A (100)-oriented surface of AgAuSn (No. 107) (3.7 Å thick film) was studied in PBEsol (remark: doubtful), where its density of states within about 0.2 eV of the Fermi energy equals 0.604 states/eV per atom.
The (001) surface of rock-salt ZrC (Fm-3m) (4.7 Å film) was studied in LDA, where its density of states within about 0.2 eV of the Fermi energy equals 0.107 states/eV per atom.